Simulation summary

| compound | symmetry | case | theory | remark | result |
|---|---|---|---|---|---|
| interstitial N in a stack of monoclinic HfO2(010) between Mo(110) electrodes with 5.6 more O per nm² | - | in monoclinic HfO2, 10.3 Å from the outermost electrode plane at interface 2, 9.4×10¹³ cm⁻² | LAK | one site in one model; only one void was searched; not checked against measurements | defect formation energy, EF set by the metal electrode, μ from the total energy of the N2 molecule 3.55 eV |
| Si3H8 adsorbed on Ni/Si-terminated NiSi(111) precovered with 1.9 Me-amd per nm² | - | 1.54 nm² cell, Me-amd: N,N'-dimethylacetamidinate | optB88-vdW//rev-vdW-DF2 | the search may have missed a lower arrangement of the layer; a rough estimate, and no saddle | adlayer penetration energy, referenced to the gas-phase molecule 0.20 eV |
| monoclinic ZrO2 | P21/c | Nb on Zr's site next to Sc on Zr's site, charge -1, spin 1/2, about C1 symmetry | r2SCAN on HSE06 geometries | - | total niobium spin population 0.73 electrons; total oxygen spin population 0.19 electrons; total scandium spin population 0.01 electrons; total zirconium spin population 0.08 electrons |
| (0001) surface of α-quartz SiO2 with 9.7 geminal silanols per nm², after 6.3 OH/nm² have been substituted by F | - | one impact of a neutral 25 eV Ar atom, incident along the normal, aimed at a point 0.1 Å from the highest Si atom, on a line that passes 1.10 Å from F 0.1 Å above the top and 1.50 Å from O 0.4 Å below the top, slab at 0 K, at the moment of the greatest force on the projectile | r2SCAN molecular dynamics | the total energy wasn't well conserved; one trajectory, not a mean | kinetic energy E_kin of the bombarding particle 4.60 eV |
| isolated Bi adatom at the A-type step (square microfacet) of Pt(111) | - | - | transition-state theory on r2SCAN+rVV10 with PBEsol's prefactor | this method missed its lab check on barriers; the slab's magnetism may be an artefact; the prefactor is assumed, and may be tenfold off | exchange rate per path for step descent at 25 °C 80 s⁻¹; exchange rate per path for step descent at 100 °C 9400 s⁻¹; exchange rate per path for step descent at 250 °C 2.2e+06 s⁻¹; exchange rate per path for step descent at 400 °C 4.4e+07 s⁻¹ |
| zinc-blende GaSb | F-43m | interstitial B, in the lowest form on its migration path | r²SCAN | a rival form or path lies close; not checked against measurements | lowest diagonal component of the elastic dipole tensor in its principal axes, for charge state +1 and a Fermi level at the valence band edge (positive if it swells the crystal) -0.8 eV; middle eigenvalue of the elastic dipole tensor, charge state +1, EF at the valence band maximum (positive for lattice expansion) -0.8 eV; largest principal value of the elastic dipole tensor in charge state +1 with the Fermi level at the VBM (positive for lattice expansion) 15.7 eV |
| monoclinic HfO2 | P21/c | La on Hf's site next to S on O's site, charge 0, spin 1/2, on the O site with 3 Hf at a mean 2.08 Å, about C1 symmetry, nucleus: La with 6 O at 2.24 to 2.45 Å and 1 S at 2.94 Å, part of the defect, 2.94 Å from the atom with the most spin | HSE06 | this charge is never the stable one | Voronoi spin population of the atom 0.025 electrons; l = 0 projected spin population in the atom's PAW sphere 0.001 electrons; PAW-sphere p spin population of the atom 0.006 electrons; d-orbital spin population in the atom's PAW sphere 0.007 electrons; f-orbital spin population in the atom's PAW sphere 0.003 electrons |
| reaction SiHI3* → SiI3* + H* on Si-terminated ZrSi2(021) (axes c < a < b) | - | - | harmonic transition-state theory on r2SCAN+rVV10//rev-vdW-DF2 | the same calculation in rev-vdW-DF2 missed its lab check on barriers; the path may rise further; only an estimate, as no saddle converged | log₁₀ of the forward rate constant kf (s⁻¹) at 200 °C 11.4; log₁₀ of the forward rate constant kf (s⁻¹) at 300 °C 11.6; log₁₀ of the forward rate constant kf (s⁻¹) at 400 °C 11.7; log10 of the backward rate constant in site⁻¹ s⁻¹ at 300 °C and unit coverages -1.5; log10 of the fraction of gas-phase collisions with the surface that lead to reaction at 300 °C -0.2 |
| uncovered (110) face of molybdenum | - | surface Mo atom (bonded to 10 Mo, and to O of the adsorbate; 0.2 Å above the adsorbate-free surface's top heavy atom; one of 3 alike) beside intact adsorbed Hf(OEt)4, adsorbate coverage of 0.65 per nm² | RPBE ΔSCF on r2SCAN+rVV10 geometries | its lab check passed, but had no case like this | Mo 3d5/2 binding energy (referenced to the Fermi level, calibrated to one measured line) 227.93 eV; Mo 3d5/2 CLS relative to the substrate component 0.03 eV |
| MoSe2 (2H polytype, P63/mmc) containing 6.7×10²⁰ Hf atoms per cm³ on 4.17% of its Mo lattice sites | - | layered bulk, neutral dopants in a periodic supercell, undoped r2SCAN+rVV10 lattice parameters, without SOC | r2SCAN on r2SCAN+rVV10 geometries | the same calculation in HSE06 missed its lab check; the sampled k-points may miss some valleys | optical effective mass for the same hole doping modelled by a uniform neutralising background instead of dopants 1.01 m_e; ħω_p (unscreened, undoped host with jellium background, equal hole density) 1.36 eV |
| uncovered (110) face of tungsten | - | surface W atom (bonded to 10 W, and to Cl of the adsorbate; level with the adsorbate-free surface's top heavy atom; one of 6 alike) beside the adsorbed product of the step TiCl2* → TiCl* + Cl* (earlier: TiCl4 dissociates at its bond to Cl, then the fragment gives Cl to the face), adsorbate coverage of 0.88 per nm² | RPBE ΔSCF on r2SCAN+rVV10 geometries | its lab check passed, but had no case like this; the product may have lower forms | W 4f7/2 binding energy (referenced to the Fermi level, calibrated to one measured line) 31.26 eV; W 4f7/2 CLS relative to the substrate component -0.13 eV |
| 4H-silicon carbide | P63mc, no. 186 | calcium at the silicon position (Ca_Si), 4H polytype, charge +1, spin 3/2, on the quasi-cubic site of Si, about Cs symmetry, nucleus: Ca with 5 C at 2.24 to 2.98 Å, part of the defect, 2.25 Å from the atom with the most spin | r2SCAN on HSE06 geometries | a state with opposed spins is lower; the ground state is unsure; the isotropic part lacks core polarization | A_iso(⁴³Ca) -3.59 MHz; anisotropic ⁴³Ca hyperfine constant b (A∥ = a + 2b) 0.49 MHz |